Simulation summary

Hf2Si in I4/mcm, +1.5% uniaxial strain along [100] / OFR2 / density of states within about 0.2 eV of the Fermi energy 0.397 states/eV per atom / E_strain 2.783 meV atom⁻¹ / longitudinal stress in uniaxial tension (+) or compression (−) 3.369 GPa
C4 Co1 Li1 O4 in P-43m, at 4 GPa / DFT-HSE06 / mean atomic volume 15.8 Å³ per atom
Hg2 Mg1 S6 Zn3 in Pm / vdW-DF-C09 / conduction-band effective mass 0.12 mₑ
C6 Mo1 Si2 Ta2 W1 in Cm, under biaxial strain of +2.4% in the (001) plane, other dimensions fixed / DFT-PBEsol / density of states within about 0.4 eV of the Fermi energy 0.428 states/eV per atom / E_strain 22.06 meV atom⁻¹ / average in-plane normal stress (+ tensile, − compressive) 11.47 GPa